| Compound | Symmetry | Case | Theory | Remark | Energy of formation [eV per atom] |
|---|---|---|---|---|---|
| PtPd₂CoSi₄ | Pm | - | DFT-LDA | doubtful: it includes the strain energy of another functional's geometry | -0.67 |
| ZrV₅CN₅ | P3m1 | - | DFT-LDA | doubtful: it includes the strain energy of another functional's geometry | -1.29 |
| NbV₃S₄Se₄ | P3m1 | - | DFT-LDA | doubtful: it includes the strain energy of another functional's geometry | -0.91 |
| Be₂Zn₂SeSTe₂ | P3m1 | - | DFT (PBEsol) | - | -0.46 |
| CaSnBi₂ | P4/mmm | - | r2SCAN meta-GGA | - | -0.37 |
| WNbCuAl₅ | P4/mmm | - | DFT (PBE) | - | -0.19 |
| CoNiSn | P3m1 | - | DFT (PBEsol) | doubtful | -0.06 |
| Sr2AlNbO6 | P4/mmm | - | r2SCAN meta-GGA | - | -3.29 |
| Mg₄CdZnO₆ | P2/m | - | WC | doubtful: it includes the strain energy of another functional's geometry | -2.21 |
| HfZrS₃Se | - | atomically thin sheet | rev-vdW-DF2 | doubtful: it includes the strain energy of another functional's geometry | -1.54 |
| PbVN₂F₂ | Pm | - | DFT (PBEsol) | - | -0.99 |
| CSi₇ | R3m | - | r2SCAN+SOC | doubtful: it includes the strain energy of another functional's geometry | 0.22 |
| Ga7N4As3 | R3m | - | PET-OMAD-S (machine-learned potential) | - | -0.15 |
| ZnFeSe2 | P-4m2 | - | rev-vdW-DF2 | not the ground state | -0.19 |
| Li₂TaAsO₆ | R3 | - | vdW-DF | doubtful: it includes the strain energy of another functional's geometry | -2.10 |
| WNbC | P3m1 | - | DFT (PBEsol) | - | -0.36 |